amorphous phase of InGaZnO4 (3 K/ps quench), O atom (bonded to 3 Ga; 3.05 Å from the defect) at an O vacancy (charge 0; the missing O was bonded to 2 In, 1 Ga and 1 Zn; nearest metals Zn at 1.5 Å, In at 1.9 Å, Ga at 2.1 Å, In at 3.0 Å and Ga at 3.6 Å) / r2SCAN (remark: such values missed their lab check; a learned potential made the glass; includes a lasting rearrangement of the glass) / ¹⁷O quadrupolar coupling constant C_Q 4.87 MHz / quadrupolar asymmetry 0.57